At the r2SCAN+rVV10 level, C14H10Cl2Cu2N4 (space group P21/c) shows an E_exf (unrelaxed layer) of 35.1 meV/Å², an interlayer spacing in the crystal of 5.85 Å and a shortest interlayer contact of 2.38 Å. At the r2SCAN+rVV10 level, the Cd4SeS3(11-20) surface (space group R3m) (Cd4SeS3 termination above Cd4SeS3) shows an isotropic part of the surface stress tensor (positive for tension) of 0.2 N/m. According to r2SCAN+rVV10 with HSE06 band edges, In vacancy in InTe (space group R3m) (site 3a at 0 0 0.1, in the growth that favours it most) (remark: further charges may be stable) has a formation energy at the VBM for charge state 0 of 1.31 eV, a formation energy at the VBM for charge state -1 of 1.34 eV, a formation energy at the VBM for charge state -2 of 2.29 eV and a formation energy at the VBM for charge state -3 of 3.37 eV. According to HSE06 hybrid DFT, the (101) surface of TlGaTe2 (space group I4/mcm) (ending in Te over TlGa, from the bulk band edges) has a conduction band minimum below the vacuum level of 4.03 eV. At the r2SCAN with HSE06 band edges level, the N(O) defect in Ba3W2O9 (space group R-3c) (Wyckoff site 36f, x = -0.0, y = 0.16, z = 0.09, optimal growth conditions for forming this defect) (remark: further charges may be stable) shows a formation energy with the Fermi level at midgap of 1.69 eV. According to r2SCAN meta-GGA, a randomly mixed alloy of V0.25Hf0.75N (space group Fm-3m) has a ΔE_mix of -29.8 meV atom⁻¹, an alloy interaction parameter of -0.318 eV per shared site, a calculated density of 11.94 g cm⁻³ and a unit-cell volume increase over the Vegard value of 2.7 %. According to HSE06 hybrid DFT, the La2O(CN2)2(100) surface (space group C2/c) (N termination above C, from the bulk band edges) has an ionization energy of 7.25 eV. At the r2SCAN with HSE06 band edges level, the F(S) defect in Cu2CdGeSeS3 (space group Cm) (Wyckoff 2a (0.89, 0, 0.75), at the chemical potential limit that most favors the defect) shows a formation energy with the Fermi level at midgap of 1.23 eV. According to r2SCAN with HSE06 band edges, the Sb(S) defect in monoclinic NaSbS2 has a transition level ε(-1/0) measured from the VBM of 0.26 eV and a transition level ε(-1/0) measured down from the CBM of 1.31 eV. At the r2SCAN meta-GGA level, the Ba3Rh2RuO9(10-11) surface (space group R3m) (Ba termination above O, 2 O and Rh and, on the other side, BaO termination above Ba, O, 2 O and Ru) shows an averaged surface energy E_surf of 0.83 J/m2 and an average isotropic surface stress (positive = tensile) of 0.4 N/m. According to r2SCAN+rVV10, SrCa3Br8 (space group R-3m) has a calculated bandgap in the monolayer limit of 5.58 eV and a calculated E_g,dir (monolayer) of 5.59 eV. At the HSE06 hybrid DFT level, the BaV3O8(001) surface (space group P21/m) (O termination above O and V, from the bulk band edges) shows an ionization energy of 8.74 eV. At the HSE06 hybrid DFT level, migration of the As interstitial in MgO (q=+3) (remark: this method missed its lab check) shows an activation energy for 3D migration of 1.91 eV. At the r2SCAN+U level, the Tutton salt Cs2Fe(SO4)2·6H2O(010) surface (O termination above OH) shows a calculated band gap at the surface of 3.39 eV. According to r2SCAN+rVV10, the (100) surface of Rb2PdI6 (space group Fm-3m) (ending in half a plane of Rb over I) has an E_surf of 0.26 J/m2. At the r2SCAN with HSE06 band edges level, the Eu(Zn) defect in Zn2SiO4-III shows a transition level ε(0/+1) measured from the VBM of 2.89 eV and a transition level ε(0/+1) measured down from the CBM of 1.81 eV.